rhombohedral NiAgTe2 in R-3m by GGA-PBEsol -> density of states within about 0.4 eV of the Fermi energy 0.541 states/eV per atom
triclinic CoCuCl3I in P1 by HSE12 -> largest on-site spin moment 2.625 μ_B
monoclinic CuAuCs2Se2 in C2/m by PET-OMAD-S (machine-learned potential) -> Voigt–Reuss–Hill shear modulus 6.50 GPa, Young's modulus (Voigt–Reuss–Hill average) 17.13 GPa, Poisson's ratio (Hill) 0.318, aggregate compressional wave velocity V_P 2.170 km/s, v_t (polycrystal) 1.120 km/s, Debye temperature from elastic wave velocities 112.5 K
orthorhombic Rh2Si (100) surface in Pnma, film thickness 10.7 Å by GGA-PBEsol -> specific surface energy 2.57 J/m²